Computed values

DFT (PBEsol) run on perovskite SrZrO3 with 2 Bi for Sr and 1 Sr vacancy in 8 formula units, lowest arrangement found, stress-free, space group Pm, pseudocubic axes a ≤ b ≤ c, single domain at 0 K and fixed strain (remark: the same calculation in r2SCAN+rVV10 missed its lab check; the cell is polar, so this may be a frozen ferroelectric's response) finished: lowest principal static permittivity = 33.2, middle principal static permittivity = 43.2, highest principal static permittivity = 50.8
DFT-LDA run on perovskite BaTiO3/BaSnO3 (001) superlattice, 1 and 1 cation planes in turn, stress-free, space group Amm2, pseudocubic axes a ≤ b, single domain at 0 K and fixed strain (remark: the same calculation in r2SCAN+rVV10 missed its lab check) finished: lowest principal static permittivity = 23.9, middle principal static permittivity = 27.7, highest principal static permittivity = 31.5
DFT (PBEsol) run on perovskite cell of 8 BaTiO3 units with co-substitution of 4 Ba by Nd and 4 Ti by Al, single SQS cell, no applied stress, space group Cc, pseudocubic a ≤ b ≤ c, one domain, 0 K, clamped lattice (remark: the same calculation in r2SCAN+rVV10 missed its lab check) finished: lowest principal static permittivity = 52.1, middle principal static permittivity = 58.7, highest principal static permittivity = 76.1
DFT-LDA run on perovskite cell of 8 SrTiO3 units with co-substitution of 6 Sr by Nd and 6 Ti by Al, one quasi-random cell, stress-free, space group Amm2, pseudocubic axes a ≤ b ≤ c, single domain at 0 K and fixed strain (remark: the same calculation in r2SCAN+rVV10 missed its lab check; omits the quantum motion that keeps real SrTiO3 non-polar) finished: lowest principal static permittivity = 20.3, middle principal static permittivity = 29.9, highest principal static permittivity = 33.4
r2SCAN+rVV10 with PBEsol's Born charges and ε∞ run on perovskite (BaTiO3)_8 cell with 1 O missing and Na occupying 2 of the Ba positions, 0 K clamped monodomain response, lowest-energy atomic arrangement found, zero-stress geometry in Pm, axes apc ≤ bpc ≤ cpc (remark: this method missed its lab check; a very soft mode makes the permittivity uncertain along one axis; the cell is polar, so this may be a frozen ferroelectric's response; its force constants are noisier than usual) finished: lowest principal static permittivity = 21.5, middle principal static permittivity = 62.4, highest principal static permittivity = 780
DFT-LDA run on perovskite CaTiO3 with 2 Bi for Ca and 2 Sc for Ti in 8 formula units, one quasi-random cell, stress-free, space group P1, pseudocubic axes a ≤ b ≤ c, single domain at 0 K and fixed strain (remark: the same calculation in r2SCAN+rVV10 missed its lab check; the perovskite cell's tilts and polarity may come from its cation order; the cell is polar, so this may be a frozen ferroelectric's response; r2SCAN+rVV10 overestimates undoped CaTiO3's permittivity) finished: lowest principal static permittivity = 75.2, middle principal static permittivity = 94.4, highest principal static permittivity = 127
DFT (PBEsol) run on rutile TiO2 with 1 Gd for Ti and 1 interstitial H in 16 formula units, lowest arrangement found, stress-free, space group P1, the ideal rutile cell's axes a ≤ b, single domain at 0 K and fixed strain (remark: the same calculation in r2SCAN+rVV10 missed its lab check; the rutile cell can't hold a distortion that may lower it; the cell is polar, so this may be a frozen ferroelectric's response; undoped rutile TiO2 comes out much too soft) finished: lowest principal static permittivity = 128, middle principal static permittivity = 195, highest principal static permittivity = 263
r2SCAN+rVV10 with PBEsol's Born charges and ε∞ run on anatase cell of 16 TiO2 units in which gadolinium replaces 1 of the titanium atoms and fluorine replaces 1 of the oxygen atoms, minimum-energy configuration found, unstressed, SG Pm, ideal anatase axes a ≤ b, single-domain, T = 0 K, clamped strain (remark: this method missed its lab check; functionals give different space groups; the cell is polar, so this may be a frozen ferroelectric's response) finished: lowest principal static permittivity = 26.2, middle principal static permittivity = 51.1, highest principal static permittivity = 63.3
DFT (PBEsol) run on perovskite CaTiO3 with 1 Cd for Ca in 8 formula units, stress-free, space group Pm, pseudocubic axes a ≤ b ≤ c, single domain at 0 K and fixed strain (remark: the same calculation in r2SCAN+rVV10 missed its lab check; the perovskite cell's tilts and polarity may come from its cation order; the cell is polar, so this may be a frozen ferroelectric's response; r2SCAN+rVV10 overestimates undoped CaTiO3's permittivity) finished: lowest principal static permittivity = 112, middle principal static permittivity = 215, highest principal static permittivity = 259
r2SCAN+rVV10 with PBEsol's Born charges and ε∞ run on perovskite polymorph of PbTiO3, (110) film at -2% biaxial strain, space group Pm, pseudocubic axes a ≤ b, single domain at 0 K and fixed strain (remark: this method missed its lab check; the cell is polar, so this may be a frozen ferroelectric's response) finished: lowest principal static permittivity = 32.9, middle principal static permittivity = 156, highest principal static permittivity = 229
DFT (PBEsol) run on P-doped anatase TiO2 (4 P on Ti sites and 1 Ti vacancy per 12 formula units), most stable configuration found, cell and ions fully relaxed, P1 symmetry, ideal anatase axes (a ≤ b), single-domain response at fixed strain, T = 0 K (remark: the same calculation in r2SCAN+rVV10 missed its lab check; the anatase cell is partly reconstructed) finished: lowest principal static permittivity = 16.2, middle principal static permittivity = 19.8, highest principal static permittivity = 29.2
DFT-LDA run on perovskite SrTiO3 with 4 Ba for Sr in 8 formula units, one quasi-random cell, (110) film at 0% biaxial strain, space group Cc, pseudocubic axes a ≤ b, single domain at 0 K and fixed strain (remark: the same calculation in r2SCAN+rVV10 missed its lab check; functionals disagree over twofold along one direction; for one orientation of the dopants; the cell is polar, so this may be a frozen ferroelectric's response; omits the quantum motion that keeps real SrTiO3 non-polar) finished: lowest principal static permittivity = 132, middle principal static permittivity = 274, highest principal static permittivity = 279
DFT (PBEsol) run on perovskite KTaO3 with 2 Ta replaced by Nb in a supercell of 8 formula units, one quasirandom supercell, unstressed, monoclinic Cm, pseudocubic a ≤ b ≤ c, single domain at T = 0 K under constant strain (remark: the same calculation in r2SCAN+rVV10 missed its lab check; functionals disagree over twofold along one direction; functionals disagree on how polar it is; the cell is polar, so this may be a frozen ferroelectric's response; the soft mode is very sensitive to the pseudopotentials) finished: lowest principal static permittivity = 149, middle principal static permittivity = 215, highest principal static permittivity = 260
DFT-LDA run on rock-salt CaO supercell with 8 of its 16 Ca atoms replaced by Zn, one special quasirandom structure, stress-free geometry, space group P1, pseudocubic a ≤ b ≤ c, mechanically clamped single domain at 0 K (remark: the same calculation in r2SCAN+rVV10 missed its lab check) finished: lowest principal static permittivity = 19.2, middle principal static permittivity = 20.2, highest principal static permittivity = 24.4
r2SCAN+rVV10 with PBEsol's Born charges and ε∞ run on (In, Ta) co-doped rutile TiO2 with 1 In and 1 Ta on Ti sites in 16 formula units, lowest-energy ordering found, stress-free Cm structure, ideal rutile setting with a ≤ b, clamped single-domain response at 0 K (remark: this method missed its lab check; the rutile cell can't hold a distortion that may lower it; a very soft mode makes the permittivity uncertain along one axis; functionals disagree on how polar it is; the cell is polar, so this may be a frozen ferroelectric's response; undoped rutile TiO2 comes out much too soft) finished: lowest principal static permittivity = 291, middle principal static permittivity = 448, highest principal static permittivity = 680
DFT (PBEsol) run on a (110) superlattice of perovskite SrTiO3 and CaTiO3, 1 and 3 cation planes in turn, stress-free, space group Pcc2, pseudocubic axes a ≤ b, single domain at 0 K and fixed strain (remark: the same calculation in r2SCAN+rVV10 missed its lab check; the cell is polar, so this may be a frozen ferroelectric's response; omits the quantum motion that keeps real SrTiO3 non-polar) finished: lowest principal static permittivity = 44.5, middle principal static permittivity = 188, highest principal static permittivity = 192